Calculated properties

Crystal & Symmetry & Case & Functional & Remark & Result & measured \\
\hline
Ag9 Ba1 & Cmmm & - & r2SCAN meta-GGA & - & width of the hyperbolic range of photon energy 0.00 eV; chroma C* 4; lightness L* 90; redness a* -2; yellowness b* 3; least plasma energy over polarisations 4.58 eV & - \\
Hf2 N1 Zn1 (10-10) surface & P63/mmc & - & r2SCAN meta-GGA & - & work function 3.53 eV & - \\
C7 Mg1 Si7 & P3m1 & - & GGA-PBEsol & - & shear modulus 151 GPa; Young's modulus 357 GPa & - \\
Al3 Ge2 Ni1 Sc3 (10-10) surface & P-62m & treated as non-magnetic & r2SCAN meta-GGA & - & work function 3.45 eV & - \\
Bi3 Nb1 O7 & P-1 & - & r²SCANh & - & electronic permittivity 5.70; lowest optical vibration at Γ -85 cm⁻¹; highest vibration at Γ, with the longitudinal shift 821 cm⁻¹ & - \\
Ni1 Sc2 Tc3 & P63/mmc & - & r2SCAN meta-GGA & - & formation energy -0.36 eV/atom & - \\
Ga3 Lu1 O9 Y2 & P63cm & - & r2SCAN meta-GGA & - & volume 12.1 Å³/atom & - \\
Ba6 O8 Th1 & Fm-3m & - & r2SCAN meta-GGA & - & formation energy -3.03 eV/atom & - \\
Ge1 Sn1 Te2 & R3m & - & r2SCAN meta-GGA & - & formation energy -0.16 eV/atom & - \\
chalcopyrite LiInTe2 (101) surface & - & - & r²SCAN+rVV10 & - & surface energy 0.45 J/m2 & - \\
Ba1 Ge1 H1 Rh1 & P4/nmm & - & r2SCAN meta-GGA & - & spin polarisation of the current, negative for the minority spin 0.00 %; lowest plasma frequency of any direction 1.30 eV; highest plasma frequency of any direction 2.13 eV; resistivity times mean free path 54.4 10⁻¹⁶ Ω m²; resistivity times mean free path, along the best axis 46.2 10⁻¹⁶ Ω m²; resistivity times mean free path, along the worst axis 84.9 10⁻¹⁶ Ω m² & - \\
BePo & P63mc & (20-21) surface & r2SCAN meta-GGA & may be polar & surface energy 0.44 J/m2 & - \\
CuSbTeSe & P63mc & - & r²SCAN with independent particles and HSE06's gap & - & spread of the onset of absorption between polarisations 0.06 eV; electronic permittivity by independent particles 21.89; limiting solar efficiency of a film 30 nm thick 22.9 %; absorption coefficient at 589 nm 79.47 per μm & - \\
Al1 Ca1 Lu3 O9 Si1 & P21/c & - & r2SCAN meta-GGA & - & formation energy -3.57 eV/atom & - \\
LiLuMg12Se13S & P3m1 & - & r²SCAN+rVV10 & - & density 4.41 g/cm³; energy above competing phases 25 meV/atom; cohesive energy 3.88 eV/atom & - \\
thortveitite-type In2Ge2O7 & C2/m & - & HSE06 hybrid DFT & - & theoretical least direct gap 3.89 eV; density 5.67 g/cm³; energy above competing phases -27 meV/atom & band gap 4.43 eV \\
wurtzite GaSb (10-12) surface & - & - & r2SCAN meta-GGA & may be polar & surface energy 0.69 J/m2 & - \\
r-BN (01-18) surface & - & - & r²SCAN+rVV10 & may be polar & surface energy 3.23 J/m2 & - \\
Cd2SnSiP4 & I-4 & - & r²SCANh & - & magnetic moment 0.00 μB/atom & - \\
Ti2Al2C & P-3m1 & - & r²SCAN+D4 & - & formation energy -0.61 eV/atom & - \\
ScHfN2 & P4/nmm & (001) surface & r2SCAN meta-GGA & - & surface energy 1.50 J/m2 & - \\
Al1 F2 H1 (100) surface & C2/c & - & r2SCAN meta-GGA & - & surface energy 0.70 J/m2 & - \\
Cs2 Ge3 Hf3 O16 Rb1 Sb1 (111) surface & Cmc21 & - & r2SCAN meta-GGA & - & surface energy 0.86 J/m2 & - \\
Ni2ZnIn & Fm-3m & - & GGA-PBEsol & - & shear modulus 32 GPa; Young's modulus 91 GPa & - \\